Simulation summary

BaIr2Zn (R3m) / r²SCAN / Ba 5p electron count per atom (filled states): 6.0 / band center ε_5p − EF of occupied Ba states: -13.87 eV / Ir 5d electron count per atom (filled states): 8.2 / band center ε_5d − EF of occupied Ir states: -2.94 eV / Zn 3d electron count per atom (filled states): 10 / band center ε_3d − EF of occupied Zn states: -7.65 eV
La2Au3InAl4 (P-4m2) / r²SCAN / D(EF): 0.38 per eV per atom
Hf2Co2Ir2InGa (P-4m2) / r²SCAN / bulk modulus B0: 190 GPa
Ag5Cl8Y (I-4, tetragonal) / r²SCAN / basal-plane hole effective mass: 1.2 m_0 / m*h,∥c: 32 m_0
Au4Pd3Sc2 (C2/m, monoclinic) / r²SCAN / zz component of the Sc electric-field-gradient tensor in its principal axis system: 0.64 ×10²¹ V/m² / quadrupole asymmetry parameter for scandium: 0.86 / magnitude of CQ(Sc): 3.40 MHz / Sc NQR frequency ν_NQR (highest line): 0.671 MHz
HfPt5Sc4 (P4/mmm, tetragonal) / r²SCAN / absorptive part of the interband relative permittivity at 3 eV: 2.7 / absorptive part of the interband relative permittivity at 5 eV: 20
NbPt2Se3 (P21/m, monoclinic) / r2SCAN+rVV10 / absorptive part of the interband relative permittivity at 0.5 eV: 15 / absorptive part of the interband relative permittivity at 0.75 eV: 16 / absorptive part of the interband relative permittivity at 1 eV: 18 / absorptive part of the interband relative permittivity at 1.25 eV: 14 / absorptive part of the interband relative permittivity at 1.5 eV: 11 / absorptive part of the interband relative permittivity at 2 eV: 12
Cu8Pt (I4/mmm, tetragonal) / r²SCAN / E_f: -0.07 eV/atom
In12NiSc4 (Im-3m, cubic) / r²SCAN / bare plasma frequency ωpl: 2.98 eV / square root of the mean-square Fermi velocity: 4.57 ×10⁵ m/s / ρ0λ product: 28.7 ×10⁻¹⁶ Ω m²
C10H12S4 (P-1, triclinic) / r2SCAN+rVV10 / elastic shear modulus: 7.7 GPa / elastic modulus: 19.4 GPa / Poisson's coefficient ν: 0.26 / calculated density: 1.60 g/cm3 / bulk modulus: 12.2 GPa / universal anisotropy index A^U: 4.0
Pd4Ti5V (P4/mmm, tetragonal) / r²SCAN / volume magnetization μ0M: 0.080 T / spin polarization at EF: 5 %
PaRb2Te6Y2 (C2/m, monoclinic) / r2SCAN+rVV10 / E_f: -1.48 eV/atom